Simulation summary

Calculations on a N dopant on an O site (site 5 of 5) in Ba4Zr2HfTiO12 [I4mm, #107] (with 8.33% nitrogen) with PBEsol+U yield a net spin moment of the cell of 1 μB and a largest spin moment on one atom of 0.580 μB.
With rev-vdW-DF2, we obtain for a neutral Se-on-S antisite in WTaS2Se2 [P-6m2] (24-atom cell) a density of states within about 0.4 eV of the Fermi level of 0.365 states/eV per atom.
With DFT (r2SCAN), we obtain for a Cd dopant on an As site in a sheet of AsI3 (arsenic triiodide) (substitution level 1/8) a work function of 6.34 eV.
With DFT-PBEsol, we obtain for the (110) surface of LuAuSn [F-43m] (9.3 Å film) a mean distance to the nearest neighbour of 2.803 Å, a distance between the film's outermost nuclei of 7.361 Å and a shortest distance between two atoms of 2.743 Å.